Compound; Symmetry; System; Functional; Remark; Trap level E_t − E_v (0/-) [eV]; Trap depth E_c − E_t (0/-) [eV]; Trap level E_t − E_v (-/2-) [eV]; Trap depth E_c − E_t (-/2-) [eV]
Ca₂ZrO₄; Pbam, no. 55; Ca antisite on the Zr site (Ca_Zr); HSE06; further charges may be stable; 0.52; 4.95; 1.25; 4.21